First-principles data

Sr2CuGa (#160), (11-20)-oriented surface, 4.3 Å thick film / WC / calculated band gap: 0.00 eV
platinum dialuminide, (311) thin film, roughly 7 angstroms thick / DFT (LDA) / calculated band gap: 0.00 eV
Ta3Mo2 (#166), neutral Mo-site vacancy (VMo), 35-atom cell, Ta-rich growth conditions / DFT-PBEsol / ΔEf: 3.16 eV
TlHBr2, (100) thin film, around 7 Å in thickness, indices relative to the ordered structure's axes / BEEF-vdW / calculated band gap: 2.93 eV
ilmenite-type zinc metasilicate (#148), Si-site W (WSi), sublattice concentration 1/8 / r2SCAN+D3(BJ)-ATM (remark: doubtful: the result may have an error that comes from the set-up or the analysis) / highest spin moment of any atom: 1.063 μ_B
Ta5Fe (#123), (110)-oriented surface, 6.7 Å thick film / hybrid DFT (HSE06) (remark: doubtful) / electron work function: 4.73 eV
HfRu2Si2 (#139) / r2SCAN-L / density of states N(E) averaged over approximately EF ± 0.2 eV: 0.325 states/eV per atom
Ti2MoAlC2 (#186) / DFT-PBEsol / density of states N(E) averaged over approximately EF ± 0.4 eV: 0.346 states/eV per atom
Nb2TaAu2 (#69) / r2SCAN+SOC / density of states N(E) averaged over approximately EF ± 0.4 eV: 0.631 states/eV per atom
K2AgVSe4 (#70), (100)-oriented surface, 7.3 Å thick film / r2SCAN+D3(BJ)-ATM (remark: doubtful: it includes the strain energy of another functional's geometry) / surface energy: 0.83 J m-2
GaAl3AsSb3 (Amm2), neutral H interstitial, 32-atom cell / DFT (r2SCAN) / calculated electronic gap between occupied and empty levels: 0.000 eV
Fe3Pt4PdNi4 (#6), neutral Pt-on-Fe antisite (PtFe) (next to 5 Ni and 7 Pt), 24-atom supercell / hybrid DFT (HSE06) / density of states N(E) averaged over approximately EF ± 0.4 eV: 0.331 states/eV per atom / spin polarization ratio near the Fermi energy: -32.20 % / net spin magnetization integrated over the cell: 29.21 μ_B / highest spin moment of any atom: 3.676 μ_B
A15 Mo3Si (Pm-3n), Pt substituting for Si, 1 in 8 / MACE-MPA-0 (machine-learned potential) / ΔE_sub: 0.90 eV
Al7As3Sb4 (#160), neutral Sb-on-As antisite (SbAs) (site 3 of 3), pure-element reservoirs, 42-atom supercell / DFT-PBEsol / ΔEf: 0.50 eV
Hf3Zr2Nb2N7 (#160) / SG4 (remark: doubtful: it includes the strain energy of another functional's geometry) / ΔEf: -1.69 eV atom⁻¹
CsVCl6 (F-43m) / SevenNet-l3i5 (machine-learned potential) / Voigt–Reuss–Hill shear modulus: 1.85 GPa / Young's modulus E in the Hill approximation: 4.92 GPa / C11: 6.44 GPa / C12: 4.13 GPa / C44: 2.53 GPa / Poisson's ratio (Voigt–Reuss–Hill average): 0.333
Zr3SnSe6Te2 (#1) / rev-vdW-DF2 / ΔEf: -0.96 eV atom⁻¹
Ca2Ir2In (P4/mbm), (100) surface, 10.3 Å film / DFT (r2SCAN) / surface energy: 1.13 J m-2
Mg3Ga (#221), (111)-oriented surface, 12.4 Å thick film / v2-sregTM (remark: doubtful) / density of states N(E) averaged over approximately EF ± 0.2 eV: 0.405 states/eV per atom
Ba2MgAu4Ge3 (#115), neutral Mg-on-Au antisite (MgAu) (site 3 of 3), 30-atom supercell / DFT-PBEsol / density of states N(E) averaged over approximately EF ± 0.4 eV: 0.459 states/eV per atom
Y6AuAg5 (#10), Y-site La (LaY) (14-fold site), sublattice concentration 1/12 / MACE-MPA-0 (machine-learned potential) / ΔE_sub: 0.20 eV
ordered Mg0.8Zn0.2In (#123), (110)-oriented surface, 6.7 Å thick film / DFT-PBEsol / electron work function: 3.94 eV
ordered Mg2.5Zn0.5Ag (#55), neutral Mg-site vacancy (VMg) (next to 4 Ag, 8 Mg and 2 Zn), 32-atom supercell / r2SCAN+rVV10 / density of states N(E) averaged over approximately EF ± 0.4 eV: 0.284 states/eV per atom
Ca2MgRh2 (#127), (100)-oriented surface, 13.9 Å thick film / DFT (r2SCAN) / electron work function: 2.94 eV
Hf2MoO6 (C2/m), V substituting for Hf, 25% V / HISS / net spin magnetization integrated over the cell: 5 μ_B / highest spin moment of any atom: 1.707 μ_B
TaVO5 (P4/n), (100) surface, 10.2 Å film / hybrid DFT (HSE06) (remark: doubtful: the cell's symmetry or starting geometry may have kept it from a lower structure) / calculated band gap: 2.76 eV
Ta2SnO6 (#12), (010)-oriented surface, 7.7 Å thick film / DFT (LDA) / electron affinity χ: 3.44 eV
Pb2CdO2I2, two-dimensional structure / DFT-PBEsol / valence band maximum below the vacuum level: 5.61 eV
Ni4Ag5 (#139) / SevenNet-l3i5 (machine-learned potential) / ΔEf: 0.21 eV atom⁻¹
BaCaHgBi2 (Cmc21) / DFT (r2SCAN) / ΔEf: -0.86 eV atom⁻¹
YAgS2 (C2/m), neutral S vacancy (site 2 of 2), 32-atom cell / DFT (r2SCAN) / average displacement of first-nearest-neighbor atoms away from the defect site: -0.283 Å / maximum host-atom displacement: 0.772 Å
CaMg14Hf (#187), Mg-site Li (LiMg) (next to 2 Ca and 10 Mg), sublattice concentration 1/28 / optPBE-vdW (remark: doubtful: it includes the strain energy of another functional's geometry) / ΔE_sub: -0.02 eV